grain-boundary diffusion of Ta along the (10-13)[1-210] symmetric tilt boundary of hcp Ru was studied in r²SCAN (remark: this method missed its lab check), where its E$_m$ of the Ta–vacancy complex on Ru sites, ∥ [1-210] equals 1.47 eV and its E$_m$ of the Ta–vacancy complex on Ru sites, ∥ [30-3-2] equals 3.05 eV.